- gas-phase dissociative ionization e⁻ + Ta(NMe2)2 → Ta(NMe2) + NMe2⁺ + 2 e⁻: r2SCAN-D4//ωB97X-D3(BJ) (remark: not checked against measurements; a ground state's spin is unsure; the ion is taken intact, though it has a lower isomer) thermochemical threshold at 0 K 12.30 eV
- the gas-phase dissociative ionization e⁻ + RhMeF → RhF⁺ + CH3 + 2 e⁻: B2GP-PLYP-D3(BJ)//ωB97X-D3(BJ) (remark: not checked against measurements) thermochemical threshold at 0 K 11.36 eV
- gas-phase ion-pair formation e⁻ + GaH2(OSiMe3) → GaH(OSiMe3)⁺ (rearranged) + H⁻ + e⁻: PBE0-D3(BJ)//ωB97X-D3(BJ) (remark: not checked against measurements) thermochemical threshold at 0 K 9.37 eV
- gas-phase dissociative electron attachment e⁻ + Mo(EtCp)2 → Mo(EtCp) + EtCp⁻: B2GP-PLYP-D3(BJ)//ωB97X-D3(BJ) (remark: not checked against measurements) thermochemical threshold at 0 K 4.09 eV